Simulation summary

Within Meep, on r2SCAN, Ni2Se [P4/nmm] is found to have a wire-grid PER at 365 nm of 26.1 dB and a transmittance of the wire-grid polariser at a wavelength of 365 nm of 66 %.
Within Meep, on r2SCAN with the gap of HSE06, AsGaSZn [R3m, No. 160] is found to have a wire-grid PER at 365 nm of 12.8 dB and a transmittance of the wire-grid polariser at a wavelength of 365 nm of 78 %.
Within Meep, on r2SCAN, zinc niobium selenide (ZnNb3Se6) [P6322, No. 182] is found to have a wire-grid PER at 365 nm of 18.4 dB and a transmittance of the wire-grid polariser at a wavelength of 365 nm of 71 %.
intermetallic ScCd3 [P63/mmc, No. 194] was studied in Meep, on r2SCAN, where its wire-grid PER at 365 nm equals 29.5 dB and its transmittance of the wire-grid polariser at a wavelength of 365 nm equals 65 %.